[r2SCAN] O7Pr3Re (space group Cmcm): distance to the next valence band of its spin = 0.02 eV
[r2SCAN] FeIr5 (space group P-62m): nearest neighbours (Fe–Ir) = 2.69 Å, nearest neighbours (Ir–Ir) = 2.69 Å
[r²SCAN+rVV10 shifted to the HSE06 gap] C24H32N6NiO12 (space group P-1): refractive index at 589 nm (at 42° from b) = 1.55, refractive index at 589 nm (at 34° from a) = 1.73, refractive index at 589 nm (at 32° from c) = 1.78
[GW (G0W0@r²SCAN)] zinc pyrovanadate (Zn2V2O7) (space group P-1): computed least direct gap = 4.14 eV, quasiparticle weight at valence top = 0.74, quasiparticle weight at conduction bottom = 0.72, computed band gap with spin-orbit coupling = 3.99 eV, computed least direct gap with spin-orbit coupling = 4.14 eV
[r2SCAN] Ge7Ni12Sr2 (space group P-6): resistivity times mean free path along worst axis = 35.5 ×10⁻¹⁶ Ω m²
[r2SCAN] Ag3Au2Y4 (space group P-3m1): wavelength (dip in reflectance) = 420 nm, reflectance (dip in reflectance) = 33 %
[r2SCAN] NbWMo (space group P3m1): mean Bader charge (Nb) = 0.61 e, mean Bader charge (W) = -0.46 e, mean Bader charge (Mo) = -0.15 e
[r2SCAN] Ba3Mg7Zn4 (space group C2/m): electrons per atom (filled shells, Ba 5p) = 6.0, band centre from the Fermi level (filled shells, Ba 5p) = -13.86 eV, electrons per atom (filled shells, Zn 3d) = 10, band centre from the Fermi level (filled shells, Zn 3d) = -7.25 eV
[r²SCAN+U+rVV10] Ag3Br6Cl2Mo (space group C2/m): magnetisation = 0.052 T, spin polarisation at Fermi level = 50 %
[r²SCAN + SOC] GaH3Li (space group P21/c): valence spin splitting = 0.00 meV, valence spin splitting coefficient α = 0.00 eV Å, conduction spin splitting = 0.00 meV, conduction spin splitting coefficient α = 0.00 eV Å
[r2SCAN] Ca2GaIr4P3 (space group P-4m2): computed band gap with spin-orbit coupling = 0.00 eV
[r2SCAN] La5IrSn2 (space group Pbam): absorption of a small sphere in water (400 to 700 nm) = 17 μm²/μm³, absorption of a small sphere in water (700 to 1350 nm) = 6.4 μm²/μm³
[r2SCAN] Rh6TiW (space group P-6m2): field gradient Vzz (Ti) = -1.10 ×10²¹ V/m², field gradient's asymmetry (Ti) = 0.00, quadrupole coupling size (Ti) = 6.57 MHz, highest NQR line (Ti) = 1.41 MHz, field gradient Vzz (W) = -5.17 ×10²¹ V/m², field gradient's asymmetry (W) = 0.00
[r2SCAN] SnZn2Zr (space group P4/mmm): interband ε2 (3 eV) = 20, interband ε2 (5 eV) = 12
[r²SCAN+U] SrMn(SeO3)2 (space group P21/c): elastic constant (C46) = 3.6 GPa
[r²SCAN+rVV10] AgTe5 (space group Cm): field gradient Vzz (Ag) = 13.9 ×10²¹ V/m², field gradient's asymmetry (Ag) = 0.79
[r2SCAN] ordered Zr0.5Ti0.5Si2 (space group Amm2): interband ε2 (3 eV) = 21, interband ε2 (5 eV) = 16
[r²SCAN+rVV10] yttrium monotelluride (YTe) (space group P-6m2): states at the Fermi level per eV per atom of its element (Y 4d) = 0.50, states at the Fermi level per eV per atom of its element (Te 5s) = 0.003, states at the Fermi level per eV per atom of its element (Te 5p) = 0.027
[r2SCAN] CuGaPt6 (space group P4/mmm): states at Fermi level with spin-orbit coupling = 0.94 per eV per atom
[r²SCAN+rVV10 shifted to the HSE06 gap] C13H9NO2 (space group P21): refractive index at long wavelengths = 1.95, electronic permittivity = 3.81, refractive index at 589 nm = 2.09, birefringence at long wavelengths = 0.355, birefringence at 589 nm = 0.485, Abbe number = 7.5
[r2SCAN] Rh2ScTi (space group P4/mmm): reflectance (450 nm) = 42 %, reflectance (550 nm) = 41 %, reflectance (633 nm) = 51 %, reflectance (650 nm) = 52 %
[r²SCAN+rVV10] Cl6CuMg2 (space group C2/m): mean electron effective mass = 3.60 electron masses
[r²SCAN+U] CaCo2CuF8 (space group Cmmm): mean Bader basin volume (Ca) = 11.6 Å³, mean Bader basin volume (Cu) = 8.9 Å³, mean Bader basin volume (Co) = 9.5 Å³, mean Bader basin volume (F) = 14.1 Å³
[r²SCAN+rVV10] ordered Cs0.5K0.5Cl (space group R-3m): mean electron effective mass = 0.44 electron masses
[r2SCAN] Ag2InMg (space group Fm-3m): mean Bader basin volume (Mg) = 6.3 Å³, mean Bader basin volume (Ag) = 23.6 Å³, mean Bader basin volume (In) = 21.4 Å³
[r²SCAN+U] hollandite-type manganese dioxide: elastic constant (C11) = 166 GPa, elastic constant (C12) = 135 GPa, elastic constant (C13) = 75.2 GPa, elastic constant (C33) = 385 GPa, elastic constant (C44) = 94.9 GPa, elastic constant (C66) = 44.7 GPa
[r2SCAN] GeNi2Sc5 (space group I4/mcm): permittivity at 633 nm (ε1) = -2.5, permittivity at 633 nm (ε2) = 17
[r2SCAN] Fe3Mo6N2Rh (space group P21): computed band gap = 0.0 eV
[r2SCAN] Ti6Al2O (space group Fm-3m): interband ε2 (3 eV) = 12, interband ε2 (5 eV) = 11
[r²SCAN+rVV10] InMnS3Y (space group Pnma): field gradient Vzz (Y) = 2.01 ×10²¹ V/m², field gradient's asymmetry (Y) = 0.35, field gradient Vzz (Mn) = -4.15 ×10²¹ V/m², field gradient's asymmetry (Mn) = 0.79, quadrupole coupling size (Mn) = 33.1 MHz, highest NQR line (Mn) = 9.06 MHz
[r²SCAN+rVV10] Cl6HfPb (space group P-31c): field gradient Vzz (Cl) = -6.17 ×10²¹ V/m², field gradient's asymmetry (Cl) = 0.63, quadrupole coupling size (Cl) = 12.2 MHz, highest NQR line (Cl) = 6.48 MHz
[r2SCAN] HgO2Sr (space group R-3m): bulk modulus = 63 GPa